Task: estimate the r²SCAN result for the Te_Si–Hᵢ complex in Si (charge +1, C3v symmetry, local vibrational mode: the highest of 2, mainly a stretch of Si-H).
Answer: ν_anh(0→1) of the uncoupled mode 1857 cm^-1, anharmonic wavenumber of the first overtone 3626 cm^-1, anharmonic v = 0 → 1 transition wavenumber on deuteration (H → D) 1350 cm^-1, anharmonicity-corrected H/D isotopic wavenumber ratio 1.376 and percentage change in wavenumber from harmonic to anharmonic -4.6 %

Task: estimate the r²SCAN result for the Cᵢ–Hᵢ complex in diamond (C) (charge +1, Cs symmetry, local vibrational mode: the highest of 6 found about its light atoms, mainly a stretch of C-H).
Answer: ν_anh(0→1) of the uncoupled mode 3690 cm^-1, anharmonic wavenumber of the first overtone 7269 cm^-1, anharmonic v = 0 → 1 transition wavenumber on deuteration (H → D) 2715 cm^-1, anharmonicity-corrected H/D isotopic wavenumber ratio 1.359 and percentage change in wavenumber from harmonic to anharmonic -2.8 %